compound, space group, system, theory, spin-up minus spin-down electron count in the atom's Voronoi cell [electrons]
diamond cubic Si, Fd-3m, "Te on Si's site next to a vacancy of Si, charge -1, spin 1/2, about Cs symmetry, nucleus: Si with 3 Si at 2.35 to 2.36 Å and 1 Te at 2.62 Å, 4.52 Å from the atom with the most spin, mean of 2 alike", DD-PBE0 on HSE06 geometries, 0.022